DFT results

amorphous InGaZnO4 (a-InGaZnO4), O atom (bonded to 1 In, 1 Ga and 2 Zn; 2.34 Å from the defect) at an O vacancy (charge +2; the missing O was bonded to 3 In and 1 Ga; nearest metals Ga at 2.2 Å, In at 2.2 Å, In at 2.3 Å, In at 2.6 Å and Ga at 3.4 Å) by DFT-r2SCAN (remark: not checked against measurements; a learned potential made the glass; without the cell's charged background, about 0.2 eV higher per unit of positive charge; with the core hole its sign may differ) -> initial-state contribution to the O 1s binding energy shift from the average over O atoms in the defect-free film 0.88 eV, initial-state O 1s core-level shift (CLS) from the same atom's binding energy in the pristine structure 0.52 eV
amorphous In-Ga-Zn-O (In:Ga:Zn = 3:1:1), O atom (bonded to 3 In and 1 Zn; 1.73 Å from the defect) at interstitial H (charge -1; as a hydroxyl; nearest metals In at 2.5 Å, In at 2.6 Å, In at 2.7 Å, Zn at 2.8 Å and In at 2.8 Å) by DFT-r2SCAN (remark: not checked against measurements; a learned potential made the glass; metals trap two of the electrons, and in HSE06 such forms are almost never as stable as charge +1; includes a lasting rearrangement of the glass; without the cell's charged background, about 0.2 eV higher per unit of positive charge; with the core hole its sign may differ) -> initial-state contribution to the O 1s binding energy shift from the average over O atoms in the defect-free film 0.11 eV, initial-state O 1s core-level shift (CLS) from the same atom's binding energy in the pristine structure -0.01 eV
non-crystalline In-Ga oxide of metal composition In:Ga = 3:1, O atom (bonded to 3 In and 1 Ga; to 2 In and 1 Ga without the defect; 2.39 Å from the defect) at an O vacancy holding two H (charge 0; as two H on metals; the missing O was bonded to 2 In and 2 Ga; nearest metals Ga at 2.1 Å, In at 2.1 Å, Ga at 2.2 Å, In at 2.5 Å and Ga at 3.3 Å) by DFT-r2SCAN (remark: not checked against measurements; a learned potential made the glass; with the core hole its sign may differ) -> initial-state contribution to the O 1s binding energy shift from the average over O atoms in the defect-free film -0.25 eV, initial-state O 1s core-level shift (CLS) from the same atom's binding energy in the pristine structure -0.08 eV
amorphous In-Ga-Zn-O (In:Ga:Zn = 3:1:2), O atom (bonded to 1 In, 1 Ga and 1 Zn; 2.58 Å from the defect) at an O vacancy holding one H (charge +1; as H on metal; the missing O was bonded to 3 In and 1 Ga; nearest metals In at 2.0 Å, In at 2.2 Å, In at 2.3 Å, Ga at 2.8 Å and Zn at 3.2 Å) by DFT-r2SCAN (remark: not checked against measurements; a learned potential made the glass; without the cell's charged background, about 0.2 eV higher per unit of positive charge; with the core hole its sign may differ) -> initial-state contribution to the O 1s binding energy shift from the average over O atoms in the defect-free film -0.05 eV, initial-state O 1s core-level shift (CLS) from the same atom's binding energy in the pristine structure 0.23 eV
amorphous In-Ga-Zn-O (In:Ga:Zn = 10:1:1), O atom (bonded to 4 In; to 3 In without the defect; 3.87 Å from the defect) at an O vacancy (charge +2; the missing O was bonded to 2 In and 1 Zn; nearest metals In at 2.1 Å, Zn at 2.2 Å, In at 2.6 Å, In at 3.3 Å and In at 3.4 Å) by DFT-r2SCAN (remark: not checked against measurements; a learned potential made the glass; without the cell's charged background, about 0.2 eV higher per unit of positive charge; with the core hole its sign may differ) -> initial-state contribution to the O 1s binding energy shift from the average over O atoms in the defect-free film -0.59 eV, initial-state O 1s core-level shift (CLS) from the same atom's binding energy in the pristine structure -0.32 eV
amorphous In-Ga-Zn-O (In:Ga:Zn = 1:3:6), O atom (bonded to 2 In and 2 Zn; 4.00 Å from the defect) at an O vacancy (charge +2; the missing O was bonded to 1 Ga and 3 Zn; nearest metals Zn at 2.2 Å, Ga at 2.5 Å, Zn at 2.6 Å, Zn at 2.7 Å and Zn at 3.4 Å) by DFT-r2SCAN (remark: not checked against measurements; a learned potential made the glass; without the cell's charged background, about 0.2 eV higher per unit of positive charge; with the core hole its sign may differ) -> initial-state contribution to the O 1s binding energy shift from the average over O atoms in the defect-free film 0.06 eV, initial-state O 1s core-level shift (CLS) from the same atom's binding energy in the pristine structure 0.14 eV
non-crystalline In-Zn oxide of metal composition In:Zn = 1:3, O atom (bonded to 1 In and 3 Zn; 3.70 Å from the defect) at an O vacancy holding two H (charge +2; as one H on metal and a hydroxyl; the missing O was bonded to 3 In and 1 Zn; nearest metals Zn at 2.1 Å, In at 2.1 Å, In at 2.2 Å, In at 2.7 Å and Zn at 2.8 Å) by DFT-r2SCAN (remark: not checked against measurements; a learned potential made the glass; without the cell's charged background, about 0.2 eV higher per unit of positive charge; with the core hole its sign may differ) -> initial-state contribution to the O 1s binding energy shift from the average over O atoms in the defect-free film 0.24 eV, initial-state O 1s core-level shift (CLS) from the same atom's binding energy in the pristine structure 0.18 eV
amorphous In-Ga-Zn-O (In:Ga:Zn = 5:1:3), O atom (bonded to 2 In and 2 Zn; to 3 In and 2 Zn without the defect; 2.65 Å from the defect) at an O vacancy holding one H (charge +1; as H on metal; the missing O was bonded to 3 In and 1 Zn; nearest metals In at 2.0 Å, In at 2.4 Å, In at 2.5 Å, Zn at 2.9 Å and In at 3.4 Å) by DFT-r2SCAN (remark: not checked against measurements; a learned potential made the glass; the structure isn't a minimum in HSE06; without the cell's charged background, about 0.2 eV higher per unit of positive charge; with the core hole its sign may differ) -> initial-state contribution to the O 1s binding energy shift from the average over O atoms in the defect-free film 0.11 eV, initial-state O 1s core-level shift (CLS) from the same atom's binding energy in the pristine structure 0.28 eV